First-principles data

We ran HISS on a H–Ge defect pair (Hᵢ–Ge_Si) in 4H-SiC (#186) (k configuration on the Si sublattice, M(q = 0) = 1 μ_B, M(q = -1) = 0 μ_B) (remark: one charge is never the lowest (negative U); the pair isn't bound at some charges; this method missed its lab check) and found that its ε(0/-) − E_v is 1.49 eV and its E_c − ε(0/-) is 2.19 eV.

We ran HSE06 on a Ni–Se defect pair (Niᵢ–Se_Si) in Si (minimum-energy configuration at every charge state) and found that its ε(+/0) − E_v is 0.76 eV, its pressure coefficient of ε(+1/0) − E_V is -19 meV/GPa and its d(E_C − E_T)/dp, +1/0 level is 2 meV/GPa.

We ran DD-r2SCAN on a Ta–La defect pair (Ta_Hf–La_Hf) in HfO₂ (#29) (minimum-energy configuration at every charge state) (remark: not checked against measurements) and found that its ε(-/3-) − E_v is 5.74 eV, its pressure coefficient of ε(-1/-3) − E_V is 15 meV/GPa and its d(E_C − E_T)/dp, -1/-3 level is -4 meV/GPa.